Simulation summary

With r2SCAN, we obtain for Zr$_5$OsSb$_3$ [P6$_3$/mcm] a ratio of the DOS at E$_F$ to the average DOS on the fuller side of 1.19 and an electronic density of states (DOS) averaged over the fuller side of 0.68 per eV per atom. With r2SCAN, we obtain for Zr$_5$GeSb$_3$ [P6$_3$/mcm] a ratio of the DOS at E$_F$ to the average DOS on the fuller side of 0.68 and an electronic density of states (DOS) averaged over the fuller side of 0.72 per eV per atom. With r2SCAN, we obtain for Zr$_5$IrSb$_3$ [P6$_3$/mcm] a ratio of the DOS at E$_F$ to the average DOS on the fuller side of 1.17 and an electronic density of states (DOS) averaged over the fuller side of 0.70 per eV per atom. Calculations on Sc$_2$Os$_3$Si [P6$_3$/mmc] with r2SCAN yield a ratio of the DOS at E$_F$ to the average DOS on the fuller side of 1.04 and an electronic density of states (DOS) averaged over the fuller side of 0.71 per eV per atom. With r2SCAN, we obtain for ScZnAl [Imma] a ratio of the DOS at E$_F$ to the average DOS on the fuller side of 1.38 and an electronic density of states (DOS) averaged over the fuller side of 0.53 per eV per atom.